Simulation summary

(111) surface of TiN with a full oxygen overlayer where the next nitrogen layer would lie and hydrogen on every third oxygen atom, surface Ti atom (bonded to 3 O, and to 2 Cl of the adsorbate; 1.0 Å above the adsorbate-free surface's top heavy atom) beside reacted Cl2 (split into 2 × Cl (on Ti)), surface coverage 1.08 nm⁻² / r2SCAN ΔSCF on r2SCAN+rVV10 geometries (remark: its lab check passed, but had no case like this; an idealized termination; its calibration, in a metal, may not carry over; other products may be lower) / core-level Ti 2p3/2 binding energy (from the Fermi level, calibrated to one measured line) 456.06 eV